Computed values

We ran optB88-vdW on hexagonal close-packed Ti (at 4.5 GPa) (remark: doubtful) and found that its mean Fermi velocity is 2.595 10⁵ m/s.
When B2 PdCa is calculated with PBE (remark: doubtful), the mean Fermi velocity is 4.826 10⁵ m/s.
We ran r2SCAN on L1₁-ordered PtCu (uniaxial strain ε = +4.5% along [0001]) and found that its mean Fermi velocity is 8.585 10⁵ m/s, its energy relative to the unstrained cell is 20.85 meV/atom and its uniaxial stress, positive in tension is 10.37 GPa.
We ran PBEsol on AuAg2In [P3m1] (remark: doubtful) and found that its mean Fermi velocity is 11.66 10⁵ m/s.
When RuIr [#187] (using the LiIr cell parameters) is calculated with vdW-DF-cx (remark: doubtful), the mean Fermi velocity is 5.786 10⁵ m/s.
We ran PBEsol on Hf2CO [R3m] (remark: doubtful) and found that its mean Fermi velocity is 3.921 10⁵ m/s.
When L12 LuAl3 is calculated with PBEsol (remark: doubtful), the mean Fermi velocity is 7.491 10⁵ m/s.
We ran RPBE on D022 VAl3 [#139] (+3% biaxial strain parallel to (001), zero out-of-plane strain) and found that its mean Fermi velocity is 2.072 10⁵ m/s.
When NbSiC2 [#156] is calculated with LDA, the mean Fermi velocity is 3.057 10⁵ m/s.
When L12 AuCu3 [Pm-3m] is calculated with PBE (remark: doubtful), the mean Fermi velocity is 8.296 10⁵ m/s.
We ran r2SCAN on IrSn2 [#225] (remark: doubtful) and found that its mean Fermi velocity is 8.140 10⁵ m/s.
When fcc Ca [#225] (at 6 GPa) is calculated with LDA, the mean Fermi velocity is 2.482 10⁵ m/s.
We ran r2SCAN on LaIn3 [#221] (remark: doubtful) and found that its mean Fermi velocity is 7.143 10⁵ m/s.
We ran PBEsol on niccolite (NiAs) ((0001) in-plane biaxial strain of -2%) (remark: doubtful) and found that its mean Fermi velocity is 5.787 10⁵ m/s.
We ran LDA on L12 YPt3 [Pm-3m] (remark: doubtful) and found that its mean Fermi velocity is 4.136 10⁵ m/s.
We ran WC on AgAl3 [#123] (remark: doubtful) and found that its mean Fermi velocity is 9.454 10⁵ m/s.
When cubic ReO3 (at 10 GPa) is calculated with PBE, the mean Fermi velocity is 9.017 10⁵ m/s.
We ran revTPSS on CsCl-type AuZn (remark: doubtful) and found that its mean Fermi velocity is 15.29 10⁵ m/s.
We ran PBEsol on InAlNSb [#160] (remark: doubtful) and found that its mean Fermi velocity is 4.221 10⁵ m/s.
We ran PW91 on L12 ZrAl3 (remark: doubtful) and found that its mean Fermi velocity is 7.010 10⁵ m/s.
When RhCuAl2 [P3m1] is calculated with PBE, the mean Fermi velocity is 5.633 10⁵ m/s.
We ran optB86b-vdW on B2 CoAl [Pm-3m] (+2% uniaxial strain along [001], other dimensions held) (remark: doubtful) and found that its mean Fermi velocity is 2.830 10⁵ m/s.
We ran PBEsol on hcp Cd ((10-10) in-plane biaxial strain of +0.75%) and found that its mean Fermi velocity is 13.31 10⁵ m/s, its Drude plasma energy (mean over directions) is 7.941 eV, its resistivity times mean free path, ρλ (mean over directions) is 12.09 10⁻¹⁶ Ω m² and its mean in-plane stress, positive in tension is 0.890 GPa.
We ran LDA (VWN) on L12 ScGa3 [Pm-3m] (remark: doubtful) and found that its mean Fermi velocity is 6.248 10⁵ m/s.
We ran PBEsol on MoWC2 [P-3m1] (remark: doubtful) and found that its mean Fermi velocity is 3.608 10⁵ m/s.
We ran r2SCAN on TiGe [P63/mmc] (remark: doubtful) and found that its mean Fermi velocity is 3.041 10⁵ m/s.